Calculated properties

Within BEEF-vdW, triclinic Cu$_6$Pt$_5$Ni$_3$Co$_2$ (#1) (P1-ordered, unlike-pair fraction 59%) (remark: doubtful: it includes the strain energy of another functional's geometry) is found to have a ΔE$_f$ of -0.02 eV per atom.